Q: What does mBEEF give for Se substituting for N in Zr6NO (R-3) (1 in 4)?
A: The density of states within about 0.4 eV of the Fermi level is 0.604 states/eV per atom.

Task: estimate the rev-vdW-DF2 result for neutral sulfur on the hafnium site in trigonal HfZrS₃Te (P3̄m1, no. 164) (36-site supercell).
Answer: density of states within about 0.4 eV of the Fermi level 0.297 states/eV per atom

Q: What does HSE06 give for a bismuth dopant on a niobium site in cubic NbRu₂Al (Fm3̄m, no. 225) (doped with 25% bismuth)?
A: The density of states within about 0.4 eV of the Fermi level is 0.045 states/eV per atom.

Q: What does HSE06 give for a neutral Al interstitial in Ag3Al5 (P2/m) (32-atom cell)?
A: The density of states within about 0.4 eV of the Fermi level is 0.248 states/eV per atom.

Q: What does r2SCAN+rVV10 give for Zr substituting for Ti in TiVFeCo (F-43m) (1 in 8) (remark: doubtful)?
A: The density of states within about 0.4 eV of the Fermi level is 0.778 states/eV per atom, the spin polarisation near the Fermi level is 53.38 %, the net spin moment of the cell is 14.31 μB and the largest spin moment on one atom is 1.622 μB.

Task: estimate the r2SCAN-L result for a tin dopant on a silicon site in monoclinic ZrSiP₂ (Pm, no. 6) (doped with 25% tin).
Answer: density of states within about 0.4 eV of the Fermi level 0.081 states/eV per atom

Q: What does LDA give for a titanium dopant on a scandium site (8-fold site) in trigonal Sc₃Zn₂Ga (P3̄m1, no. 164) (1 out of 18)?
A: The density of states within about 0.4 eV of the Fermi level is 0.746 states/eV per atom.

Task: estimate the r2SCAN result for a copper dopant on a molybdenum site in rhombohedral MoAl₅ (R3̄c, no. 167) (1 out of 8).
Answer: density of states within about 0.4 eV of the Fermi level 0.290 states/eV per atom

Q: What does MS-PBEl give for an antimony dopant on a germanium site in trigonal Zr₃TiVGe₃ (P3̄1m, no. 162) (1 out of 12)?
A: The density of states within about 0.4 eV of the Fermi level is 0.570 states/eV per atom.

Task: estimate the r2SCAN result for neutral germanium on the gold site in rhombohedral CaAuAl₄Ge₂ (R3̄m, no. 166) (32-site supercell).
Answer: density of states within about 0.4 eV of the Fermi level 0.129 states/eV per atom

Task: estimate the v2-sregTM result for a beryllium dopant on an aluminum site in cubic WAl₁₂ (Im3̄, no. 204) (doped with 4.17% beryllium).
Answer: density of states within about 0.4 eV of the Fermi level 0.379 states/eV per atom

Task: estimate the PBEsol result for Y6BiSe5 (C2/m).
Answer: density of states within about 0.4 eV of the Fermi level 0.462 states/eV per atom

Q: What does r2SCAN+rVV10 give for a hafnium dopant on a tungsten site in orthorhombic VWGeSi₃ (Amm2, no. 38) (1 out of 6)?
A: The density of states within about 0.4 eV of the Fermi level is 0.300 states/eV per atom.

Q: What does LDA give for Cd substituting for Cu in YScAgCu (P4mm) (1 in 8)?
A: The density of states within about 0.4 eV of the Fermi level is 0.889 states/eV per atom.

Q: What does PBEsol give for a silver dopant on a ruthenium site in hexagonal Ba₃ZrRu₂O₉ (P6₃/mmc, no. 194) (1 out of 4)?
A: The density of states within about 0.4 eV of the Fermi level is 0.489 states/eV per atom.

Task: estimate the LDA result for a cadmium dopant on a magnesium site (next to 4 Ir, 4 Li and 6 Mg) in cubic Li₂MgIr (P4̄3m, no. 215) (1 out of 8).
Answer: density of states within about 0.4 eV of the Fermi level 0.339 states/eV per atom

Task: estimate the HSE06 result for neutral calcium on the ruthenium site in tetragonal CaRu₂BGe₂ (P4/mmm, no. 123) (24-site supercell).
Answer: density of states within about 0.4 eV of the Fermi level 0.211 states/eV per atom

Task: estimate the MS-PBEl result for P substituting for N in K3N (P63/mcm) (16.7% P).
Answer: density of states within about 0.4 eV of the Fermi level 0.775 states/eV per atom

Q: What does HSE06 give for a neutral Si-on-Al antisite in Zr3CuAl3Si2 (P31m) (54-atom cell)?
A: The density of states within about 0.4 eV of the Fermi level is 0.298 states/eV per atom.

Task: estimate the r2SCAN result for Al substituting for Fe in Mn2FeCo (Pmm2) (1 in 8).
Answer: density of states within about 0.4 eV of the Fermi level 1.138 states/eV per atom

Task: estimate the LDA result for a tin dopant on a magnesium site in hexagonal MgCu₃Ga₂ (P6₃/mmc, no. 194) (1 out of 6).
Answer: density of states within about 0.4 eV of the Fermi level 0.295 states/eV per atom

Q: What does BEEF-vdW give for monoclinic Ti₁₀PdSb₅ (C2, no. 5)?
A: The density of states within about 0.4 eV of the Fermi level is 1.020 states/eV per atom.

Task: estimate the PBEsol result for rhombohedral Ca₂RhZn₃ (R3̄m, no. 166).
Answer: density of states within about 0.4 eV of the Fermi level 0.585 states/eV per atom

Task: estimate the WC result for tetragonal La₅Ga₂Sn (I4/mcm, no. 140).
Answer: density of states within about 0.4 eV of the Fermi level 1.216 states/eV per atom

Task: estimate the PBEsol result for Rh substituting for Si in Co2HfSi2 (I4/mmm) (1 in 10).
Answer: density of states within about 0.4 eV of the Fermi level 0.608 states/eV per atom

Task: estimate the LDA result for trigonal NbMoN₂ (P3̄1m, no. 162).
Answer: density of states within about 0.4 eV of the Fermi level 0.428 states/eV per atom

Task: estimate the r2SCAN+SOC result for tetragonal Sr₈BiSb₅ (I4̄, no. 82).
Answer: density of states within about 0.4 eV of the Fermi level 0.657 states/eV per atom

Q: What does r2SCAN+rVV10 give for a neutral B vacancy in NbPtB (Cmcm) (30-atom cell)?
A: The density of states within about 0.4 eV of the Fermi level is 0.428 states/eV per atom.

Task: estimate the rev-vdW-DF2 result for monoclinic Ti₆N₅ (C2/m, no. 12).
Answer: density of states within about 0.4 eV of the Fermi level 0.421 states/eV per atom

Task: estimate the PBEsol result for Nb2SC MAX phase (P63/mmc).
Answer: density of states within about 0.4 eV of the Fermi level 0.454 states/eV per atom

Q: What does r2SCAN give for a neutral platinum vacancy in tetragonal ScPtPd₂ (P4/mmm, no. 123) (32-site supercell)?
A: The density of states within about 0.4 eV of the Fermi level is 0.616 states/eV per atom.

Q: What does r2SCAN+rVV10 give for Hg substituting for In in Ni2AuIn2 (P4/mbm) (1 in 12)?
A: The density of states within about 0.4 eV of the Fermi level is 0.509 states/eV per atom.